DFT results

monoclinic CoPt3 [C2/m] ((001)-plane biaxial strain: +3.6%) was studied in DFT-HSE06, where its calculated E_gap equals 0.00 eV. Within HISS, hexagonal KIBr2 [P63/mmc] is found to have a calculated E_gap of 3.45 eV. Within DFT-r2SCAN, rhombohedral Lu2C3N6 [R-3c] is found to have a calculated E_gap of 4.51 eV. orthorhombic HfSiC2 [Pmc21] ((001)-plane biaxial strain: -2.4%) was studied in DFT-PBEsol (remark: doubtful: the gap is so narrow that the bands may be crossed or inverted), where its calculated E_gap equals 0.06 eV. rhombohedral In2Al2PAs3 [R3m] (+2.25% [1-100]/[11-20] shear strain) was studied in DFT (LDA), where its calculated E_gap equals 0.70 eV. tetragonal BVO4 [I41/amd] (keeping the BTaO4 lattice) was studied in DSH, where its calculated E_gap equals 2.15 eV. tetragonal Ba2HfO4 [I4/mmm] was studied in MN15-L, where its calculated E_gap equals 3.37 eV. Within DFT-HSE06, trigonal Sc2O2Se [P-3m1] is found to have a calculated E_gap of 2.09 eV. Within DFT-HSE06, Ag2InBS4 [I-4] (+3% biaxial strain in the (001) plane) is found to have a calculated E_gap of 2.21 eV. Within DFT-r2SCAN, orthorhombic Cd5AuAg2 [Immm] is found to have a calculated E_gap of 0.00 eV. hexagonal CsScS2 [P63/mmc] (-3% axial strain in the [1-100] direction) was studied in DFT-PBEsol, where its calculated E_gap equals 1.30 eV. Within DFT-HSE06, Al [P6/mmm] is found to have a calculated E_gap of 0.00 eV. In the lab, Al (phase not stated) shows a band gap of 0 eV (a metal, no gap).